DFT results

* 4H-SiC, vacancy–P complex (V_{C}–P_{C}), C_h–C_k site pair, M(q = +1) = 0 μ_B, M(q = 0) = 1 μ_B: r2SCAN (remark: one charge is never the lowest (negative U); such energies were too low in their lab check) vertical transition energy for radiative electron capture, initial charge state +1 0.28 eV, vertical absorption energy for exciting an electron from the defect at charge 0 to the conduction band 1.44 eV, vertical emission energy for radiative capture of a hole by the defect in charge state 0 1.17 eV, vertical photoionisation energy for hole release from charge state +1 2.33 eV
* Ru(0001) surface with a monolayer of hydrogen adsorbed at fcc hollow sites, surface Ru atom (bonded to 3 H and 9 Ru, and to Al of the adsorbate; 0.1 Å above the adsorbate-free surface's top heavy atom) beside intact adsorbed Al(NMe2)3, adsorbed at a surface density of 0.99 × 10¹⁴ per cm²: r2SCAN ΔSCF on r2SCAN+rVV10 geometries (remark: its lab check passed, but had no case like this; a bond of the surface opens) Ru 3d5/2 core-level binding energy relative to E_F (calibrated against one experimental peak) 279.87 eV, XPS chemical shift of Ru 3d5/2 from the substrate component -0.13 eV, Ru 3d5/2 initial-state shift vs. the substrate line -0.22 eV, final-state relaxation term in BE(Ru 3d5/2) − BE(substrate Ru 3d5/2) 0.09 eV
* antipolar orthorhombic (Pbca) ZrO2 with Al on 3.12% of the cation sites and V on 3.12% of the cation sites, stress-free, one quasi-random Zr30AlVO64 cell: HSE06 on r2SCAN+rVV10 geometries (remark: not checked against measurements) energy difference from the polar Pca2_1 phase, E − E(Pca2_1) 15.8 meV per formula unit
* wurtzite AlN in P63mc, Ca on Al's site next to Ca on Al's site, charge -1, spin 1/2, about Cs symmetry, nucleus: Ca with 4 N at 2.18 to 2.24 Å, part of the defect, 2.21 Å from the atom with the most spin: HSE06 (remark: the isotropic part lacks core polarization) ⁴³Ca hyperfine tensor eigenvalue of smallest absolute value -4.57 MHz, ⁴³Ca principal hyperfine constant A_2 (middle in magnitude) -4.76 MHz, ⁴³Ca hyperfine tensor eigenvalue of largest absolute value -23.7 MHz
* gas-phase dissociative ionization e⁻ + Ga(NH2)(NHtBu)2 → Ga(NH2)(NHtBu)⁺ + NHtBu + 2 e⁻: B2GP-PLYP-D3(BJ)//ωB97X-D3(BJ) (remark: not checked against measurements) thermochemical threshold E_th(0 K) 9.71 eV
* TiN(111) slab capped by a complete layer of NH in place of the next N plane, O atom (bonded to O, and to Ti of the surface; one of 2 alike) of intact adsorbed O2, adsorbed at a surface density of 1.08 × 10¹⁴ per cm²: PBEsol ΔSCF on r2SCAN+rVV10 geometries (remark: its lab check passed, but had no case like this; an idealized termination; a bond of the surface opens) O 1s core-level binding energy relative to E_F (calibrated against one experimental peak) 531.13 eV
* lone Nb adatom at a step of V(110) whose edge runs along a close-packed row: transition-state theory on RPBE with PBEsol's prefactor (remark: the same calculation in r2SCAN+rVV10 missed its lab check on barriers; the program warned about an electronic state) rate constant k(25 °C) per path for hops along the step's lower edge 6.1e+08 s⁻¹, rate constant k(100 °C) per path for hops along the step's lower edge 3.2e+09 s⁻¹, rate constant k(250 °C) per path for hops along the step's lower edge 2.1e+10 s⁻¹, rate constant k(400 °C) per path for hops along the step's lower edge 6e+10 s⁻¹
* antipolar orthorhombic (Pbca) HfO₂ doped with 6.25 cat.% La, charge-compensated by oxygen vacancies on 1.56% of the O sites, coherent with the (001) plane of the polar phase at 0% biaxial strain, in its own most stable orientation, one SQS supercell (Hf₃₀La₂O₆₃): r2SCAN+rVV10 ECN(La) 6.5, mean bond length around La 2.389 Å, ECN(Hf) 6.7, mean bond length around Hf 2.136 Å, ECN(O) 3.4, mean bond length around O 2.140 Å